{"compound": "A15 Nb3Al", "space_group": "Pm-3n", "lab value": "density = 7.3 g/cm³ (A15)", "method": "r2SCAN+rVV10", "mass density [g/cm^3]": 7.34, "atomization energy per atom [eV atom⁻¹]": 6.23, "DOS at the Fermi level [per eV per atom]": 1.625}